First-principles data

We ran r2SCAN+rVV10 on CsKVS3 (space group C2/m) and found that its Pugh ratio (K/G) is 2.34, its compressional wave velocity is 3.41 km s⁻¹, its transverse wave speed cT is 1.78 km s⁻¹, its Debye sound velocity vD is 1.99 km s⁻¹, its ΘD is 191 K and its κL,min is 0.40 W m⁻¹ K⁻¹.
When NaAuTe (space group P63/mmc) is calculated with r2SCAN+rVV10, the Pugh ratio (K/G) is 2.93, the compressional wave velocity is 2.76 km s⁻¹, the transverse wave speed cT is 1.34 km s⁻¹, the Debye sound velocity vD is 1.50 km s⁻¹, the ΘD is 152 K and the κL,min is 0.35 W m⁻¹ K⁻¹.
When Ca2AgZnF8 (space group P-1) is calculated with r2SCAN meta-GGA, the Pugh ratio (K/G) is 2.19, the compressional wave velocity is 5.06 km s⁻¹, the transverse wave speed cT is 2.69 km s⁻¹, the Debye sound velocity vD is 3.01 km s⁻¹, the ΘD is 381 K and the κL,min is 1.0 W m⁻¹ K⁻¹.
When Ca5Pd4Ag (space group P4/mmm) is calculated with r2SCAN meta-GGA (remark: metallic, and in good metals electrons carry most of the heat), the Pugh ratio (K/G) is 2.19, the compressional wave velocity is 4.05 km s⁻¹, the transverse wave speed cT is 2.16 km s⁻¹, the Debye sound velocity vD is 2.41 km s⁻¹, the ΘD is 255 K and the κL,min is 0.59 W m⁻¹ K⁻¹.
We ran r2SCAN+U on La2CuFeO6 (space group P21/c) and found that its Pugh ratio (K/G) is 2.09, its compressional wave velocity is 6.26 km s⁻¹, its transverse wave speed cT is 3.38 km s⁻¹, its Debye sound velocity vD is 3.77 km s⁻¹, its ΘD is 493 K and its κL,min is 1.4 W m⁻¹ K⁻¹.
When Ho2Mo3Si4 (space group P21/c) is calculated with r2SCAN meta-GGA (remark: metallic, and in good metals electrons carry most of the heat), the Pugh ratio (K/G) is 1.57, the compressional wave velocity is 6.19 km s⁻¹, the transverse wave speed cT is 3.63 km s⁻¹, the Debye sound velocity vD is 4.03 km s⁻¹, the ΘD is 470 K and the κL,min is 1.2 W m⁻¹ K⁻¹.
We ran r2SCAN meta-GGA on high-temperature cubic perchlorate of potash and found that its Pugh ratio (K/G) is 2.00, its compressional wave velocity is 3.68 km s⁻¹, its transverse wave speed cT is 2.02 km s⁻¹, its Debye sound velocity vD is 2.25 km s⁻¹, its ΘD is 259 K and its κL,min is 0.64 W m⁻¹ K⁻¹.
We ran r2SCAN meta-GGA on ytterbium thioaluminate (YbAl2S4) (space group Cccm) and found that its Pugh ratio (K/G) is 1.63, its compressional wave velocity is 4.63 km s⁻¹, its transverse wave speed cT is 2.69 km s⁻¹, its Debye sound velocity vD is 2.99 km s⁻¹, its ΘD is 319 K and its κL,min is 0.72 W m⁻¹ K⁻¹.
We ran r2SCAN+rVV10 on BaInBi2 (space group C2/c) (remark: metallic, and in good metals electrons carry most of the heat) and found that its Pugh ratio (K/G) is 2.42, its compressional wave velocity is 2.48 km s⁻¹, its transverse wave speed cT is 1.28 km s⁻¹, its Debye sound velocity vD is 1.43 km s⁻¹, its ΘD is 130 K and its κL,min is 0.26 W m⁻¹ K⁻¹.
We ran r2SCAN meta-GGA on Sc3Ru3AlGe2 (space group P-62m) (remark: metallic, and in good metals electrons carry most of the heat) and found that its Pugh ratio (K/G) is 1.78, its compressional wave velocity is 6.23 km s⁻¹, its transverse wave speed cT is 3.53 km s⁻¹, its Debye sound velocity vD is 3.93 km s⁻¹, its ΘD is 464 K and its κL,min is 1.2 W m⁻¹ K⁻¹.
When AgSeS (space group P2/m) is calculated with r2SCAN meta-GGA (remark: metallic, and in good metals electrons carry most of the heat), the Pugh ratio (K/G) is 5.20, the compressional wave velocity is 3.73 km s⁻¹, the transverse wave speed cT is 1.46 km s⁻¹, the Debye sound velocity vD is 1.65 km s⁻¹, the ΘD is 173 K and the κL,min is 0.46 W m⁻¹ K⁻¹.
We ran r2SCAN meta-GGA on Sc2Ir2Zn (space group Immm) (remark: metallic, and in good metals electrons carry most of the heat) and found that its Pugh ratio (K/G) is 3.47, its compressional wave velocity is 4.51 km s⁻¹, its transverse wave speed cT is 2.05 km s⁻¹, its Debye sound velocity vD is 2.32 km s⁻¹, its ΘD is 266 K and its κL,min is 0.71 W m⁻¹ K⁻¹.
When ErMoC2 (space group Pnma) is calculated with r2SCAN meta-GGA (remark: metallic, and in good metals electrons carry most of the heat), the Pugh ratio (K/G) is 1.81, the compressional wave velocity is 6.28 km s⁻¹, the transverse wave speed cT is 3.54 km s⁻¹, the Debye sound velocity vD is 3.94 km s⁻¹, the ΘD is 503 K and the κL,min is 1.4 W m⁻¹ K⁻¹.
We ran r2SCAN meta-GGA on CaIr4Sn6 (space group I-42m) (remark: metallic, and in good metals electrons carry most of the heat) and found that its Pugh ratio (K/G) is 2.07, its compressional wave velocity is 4.51 km s⁻¹, its transverse wave speed cT is 2.44 km s⁻¹, its Debye sound velocity vD is 2.73 km s⁻¹, its ΘD is 292 K and its κL,min is 0.68 W m⁻¹ K⁻¹.
We ran r2SCAN+rVV10 on CsCu3TiSe4 (space group P21/m) and found that its Pugh ratio (K/G) is 2.35, its compressional wave velocity is 2.92 km s⁻¹, its transverse wave speed cT is 1.52 km s⁻¹, its Debye sound velocity vD is 1.70 km s⁻¹, its ΘD is 176 K and its κL,min is 0.40 W m⁻¹ K⁻¹.
We ran r2SCAN meta-GGA on Ba2InO3F (space group P4/nmm) and found that its Pugh ratio (K/G) is 2.38, its compressional wave velocity is 4.76 km s⁻¹, its transverse wave speed cT is 2.47 km s⁻¹, its Debye sound velocity vD is 2.77 km s⁻¹, its ΘD is 318 K and its κL,min is 0.81 W m⁻¹ K⁻¹.